{"compound": "hexagonal AlGa3O4F4", "space_group": "P-6m2, No. 187", "method": "DFT-PBEsol", "elastic constant C33 [GPa]": 410.5, "elastic constant C44 [GPa]": 50.09, "Poisson's ratio (Voigt–Reuss–Hill average)": 0.321, "polycrystalline longitudinal sound velocity [km/s]": 7.380, "polycrystalline transverse sound velocity [km/s]": 3.790, "θD from elastic constants [K]": 561.6}
{"compound": "rhombohedral Cs3WO3F3", "space_group": "R3, No. 146", "method": "DFT (r2SCAN)", "remark": "doubtful", "conduction-band effective mass [mₑ]": 3.32}
{"compound": "AsF3", "space_group": "Pna21", "system": "at 4.5 GPa", "method": "r2SCAN0+SOC", "calculated bandgap energy [eV]": 7.55}
{"compound": "orthorhombic Ca3ZnO4", "space_group": "Cmmm, No. 65", "method": "DFT (r2SCAN)", "calculated smallest direct gap [eV]": 3.624}